formula  space group  theory  states at the Fermi level [per eV per atom]
orthorhombic Nd₃Ru₂Ge₂  Pbcm  r2SCAN  0.35
orthorhombic Sc₁₂Ni₅In  Immm  r2SCAN  0.93
La6P2NTe3  C2/m  r2SCAN+rVV10  0.47
tetragonal Ca₂Ni₃RuAs₄  P4̄m2  r2SCAN  0.55
tetragonal Pd₄Pt₅Al₄  I4/m  r2SCAN  0.35
Li2PdAl  F-43m  r2SCAN  0.35
tetragonal Ba₂CaPd₄Ge₃  P4̄m2  r2SCAN  0.53
Ag4Cl6F  C2  r2SCAN+rVV10  0.52
PrNi2As2  P4/nmm  r2SCAN  0.35
tetragonal ZrCu₄Zn₈  I4/mmm  r2SCAN  0.32
hexagonal ScAuIn  P6₃/mmc  r2SCAN  0.45
Ca2MgRh5Si2  P4/mbm  r2SCAN  0.37